Simulation summary

Q: What does r²SCAN give for the Σ3 (110)/(114)[1-10] asymmetric tilt grain boundary in rock-salt TiN?
A: The shortest nitrogen-nitrogen distance is 2.57 angstrom, the nearest-neighbor N-Ti distance (shortest) is 1.97 angstrom and the shortest titanium-titanium distance is 2.88 angstrom.